First-principles data

ordered PtCoSi₀.₇₅Ge₀.₂₅ (No. 6) was studied in N12 (remark: doubtful: it includes the strain energy of another functional's geometry), where its formation energy from the elements equals -0.58 eV/atom.
Within MACE-MPA-0 (machine-learned potential), Li₃PrBi₂ (No. 164) is found to have a formation energy from the elements of -0.71 eV/atom.
Cs₂PoI₆ (No. 225) was studied in GGA-PBEsol, where its formation energy from the elements equals -1.08 eV/atom.
Within PET-OMat-S (machine-learned potential), TaWNb₂Si₄P₄ (No. 107) is found to have a formation energy from the elements of -0.55 eV/atom.